B3LYP-D4/C-PCM gives the first transition state in the aqueous cleavage of the Si-N bond of Si(OH)3-NHSi(OH)3 (a cluster model of silicon nitride) by F⁻ (3 further explicit waters, etchant at 1 mol/L, associative path; at this point: Si-F forms) a Si(central)–N(leaving) bond length of 1.719 angstrom, a modulus of the imaginary frequency ω_i of 168 cm-1, a d(Si–F) of the forming bond of 2.197 angstrom and an angle θ between the incipient bond and the bond to the leaving group (LG) of 85 degrees.
r²SCAN+rVV10 gives the band of the Mo-O stretch of O bonded to Al and Mo (one mode per cell) at the reacting site before the step O-H* + O-MoF5* → (O)2MoF4* + HF (earlier: MoF6 binds at O-H and loses F as HF) on hydroxylated α-Al2O3(0001) slab bearing 15.3 bridging OH per square nanometer of surface (lateral cell size 1.4 nm²) (remark: such values missed their lab check in r2SCAN+rVV10) a harmonic wavenumber of 872 cm-1 and a ν̃_harm with H replaced by ²H of 872 cm-1.
ωB97M-V//ωB97X-D3(BJ) predicts that the OH⁺ + TaCl2 + 2e⁻ fragmentation channel of gas-phase TaCl2(OH) under electron impact (remark: not checked against measurements; a ground state's spin is unsure; spin-contaminated) has a thermochemical reaction threshold ΔE(0 K) of 18.54 eV.
HSE06 on r²SCAN+rVV10 geometries predicts that Lu,Ta co-doped antipolar orthorhombic Pbca HfO2 with 12.5% Lu and 12.5% Ta on the cation sites (fully relaxed, single Hf24Lu4Ta4O64 SQS) (remark: not checked against measurements) has an energy difference from the polar Pca2_1 phase, E − E(Pca2_1) of -11.3 meV per formula unit.
ωB97M-V//ωB97X-D3(BJ) gives gaseous AlMe(Me-amd)⁻ (anion of: (N,N'-dimethylacetamidinato)(methyl)aluminium) a ground-state 2S + 1 value of 1.
rev-vdW-DF2 predicts that the bond scission of adsorbed CH3CCC(CH3)O that gives CH3CCCCH3* and O* on molybdenum (110) has a C–O distance in the transition state, breaking bond of 1.80 angstrom, a magnitude of the imaginary vibrational wavenumber at the saddle point, slab kept rigid of 407 cm-1, a net adsorbate charge at the transition state from Bader analysis of -1.89 e and a ΔE_ZPE‡ for the forward reaction of -0.05 eV.
RPBE gives a Si dangling bond (backed by two O and one Ge) near the interface of SiO2 on Ge(001) (1.1 Å into the amorphous SiO2 from interface 2, total charge 0, reaction: Si-H → bare Si + H in a nearby bond) (remark: one path at one site in one model; a route with other bond changes is lower; the same calculation in HSE06 missed its lab check) an energy barrier from the initial state to the transition state of 3.09 eV and a reverse barrier of 0.91 eV.
GGA-PBEsol predicts that HfO2 (polar orthorhombic, No. 29) doped with Sc on 6.25% of cation sites and F on 3.12% of anion sites (fully relaxed, single Hf30Sc2O62F2 SQS) has a mean strain-clamped static permittivity, electronic plus ionic of 21.8, a long-axis (a) static dielectric constant, strain-clamped of 19.6, a low-frequency dielectric constant along [010], clamped cell of 23.6 and a low-frequency dielectric constant along [001], the polar axis, at constant strain of 22.3.
ωB97X-D3(BJ) predicts that the gas-phase reaction C6H5NH2 + Si(NH2)4 → NH3 + Si(NH2)3(NHC6H5) (second reactant: a molecular model of an amino group; surface modeled: silicon nitride) has a length of the reacting H–N bond in the first reactant of 1.01 angstrom, a Mayer bond order of the reacting H-N bond in the first reactant of 0.98, an internuclear distance of the reacting Si–N bond in the second reactant of 1.72 angstrom, a Mayer bond order (MBO) of the reactive Si–N bond in the second reactant of 1.18 and a charge on the silicon centre in the second reactant by Hirshfeld partitioning of 0.46 e.
PBEsol ΔSCF on r²SCAN geometries predicts that a nearest-neighbor N(i)–Ge(Si) pair in silicon-I (charge +1, atom: Si with 1 N at 1.78 Å, 2 Si at 2.33 Å and 1 Ge at 2.53 Å, 1.8 Å from the defect) (remark: such values missed their lab check; one k-point can split like atoms by about 0.3 eV; the frozen core may make Si's shifts 10 to 20% too large) has a ΔE_B(Si 2p) relative to the perfect crystal of 1.06 eV.
r²SCAN predicts that a Zn atom (bonded to 4 O; 2.85 Å from the defect) at an O vacancy (charge +2; the missing O was bonded to 2 In and 1 Ga; nearest metals In at 2.2 Å, Ga at 2.3 Å, Zn at 2.8 Å and In at 3.3 Å) in a-InGaZnO4 (low density, 4.75 g/cc) (remark: not checked against measurements; a learned potential made the glass; includes a lasting rearrangement of the glass; without the cell's charged background, about 0.2 eV higher per unit of positive charge; with the core hole its sign may differ) has an initial-state Zn 1s binding energy relative to the average for zinc in the defect-free film of -0.05 eV and a Zn 1s BE shift (initial state only, same atom, defective minus pristine) of 0.11 eV.
r²SCAN+rVV10 predicts that free-standing pristine h-BN monolayer with one Pt adatom (remark: not checked against measurements) has a through-plane migration barrier across the sheet from the landing site of 5.78 eV.
r²SCAN gives O-deficient monoclinic ZrO2 (P21/c) with 1.56% of O sites vacant and uncompensated (unstrained Zr32O63 supercell) (remark: not checked against measurements) a smallest pseudocubic lattice constant of 5.153 angstrom, an intermediate axis length of the pseudocubic unit cell of 5.227 angstrom and a long-axis lattice parameter of the pseudocubic cell of 5.322 angstrom.
r²SCAN+rVV10 gives the reaction Si-H + H2S → Si-SH + H2 of one molecule with one Si-H bond in a-SiN:H with 20 at.% H (Si44N62H26 model) (at one 1.48 Å bond picked for a low product, with the attacked Si bonded to 1 H and 3 N, and the leaving H to 1 Si, with the molecule beside it, before it reacts) (remark: the glass is a bond-switching model) a Si···H separation of the attacked centre and the leaving atom of 1.48 angstrom, a Si···S separation of the attacked centre and the guest molecule's S of 4.34 angstrom, a distance of the transferred hydrogen atom from the molecule's sulfur atom of 1.35 angstrom and a H–H distance between the leaving and transferred atoms of 3.90 angstrom.
r²SCAN gives a Zn atom (bonded to 4 O at 1.93 to 2.02 Å) in amorphous InZnO_x (In/Zn = 1/5) (defect-free, melt-quenched sample 2) (remark: such values missed their lab check; a learned potential made the glass) a QCC C_Q for Zn-67 of -19.1 MHz and an EFG asymmetry parameter η of 0.86.
rev-vdW-DF2//PBE0-D3(BJ) predicts that the gas-phase reaction Hf(CH3)2Cp2 → HfCp2 + C2H6 (remark: not checked against measurements; a ground state's spin is unsure) has a heat of reaction, ΔH, at 298 K of 211.9 kJ mol⁻¹.